Computed values

[r2SCAN with a full core hole] amorphous InGaZnO4 (cooled at 3 K/ps), O atom (of a hydroxyl; neighbours Ga at 1.95 Å (which has 5 O), In at 2.14 Å (6 O); H at 0.982 Å; 0.98 Å from the defect) at interstitial H (charge +1; as a hydroxyl; nearest metals Ga at 2.3 Å, Ga at 2.7 Å, In at 2.8 Å, Zn at 2.9 Å and In at 3.0 Å), 1 eV broadening, energy scale calibrated to ZnO's measured peak (remark: not checked against measurements; a learned potential made the glass; includes a lasting rearrangement of the glass): peak cross-section of the O K-edge absorption (1st of 2 peaks) = 0.77 Mb, peak cross-section of the O K-edge absorption (2nd of 2 peaks) = 1.40 Mb